- reaction Sc(cyclo[CCHCHCHCH])* → Sc* + cyclo[CCHCHCHCH]* on Sc/Si-terminated ScSi(010) (axes c < a < b): rev-vdW-DF2 (remark: the saddle has no imaginary mode on a rigid slab; DFT didn't follow the whole path) d(Sc–C) at the transition state for the bond being cleaved 3.93 Å, net charge on the adsorbate at the saddle point (Bader partitioning) -0.87 e, ZPE(TS) − ZPE(reactant state) 0.00 eV